Calculated properties

Compound; Symmetry; Method; N(E_F) [per eV per atom]
HfCoB4; Pbam, No. 55; DFT-r2SCAN; 0.30